{"compound": "SrBiS2F", "space_group": "P4/nmm", "method": "r²SCAN shifted to the HSE06 gap with spin–orbit coupling", "refractive index at 589 nm (across c)": 4.39, "refractive index at 589 nm (along c)": 2.90}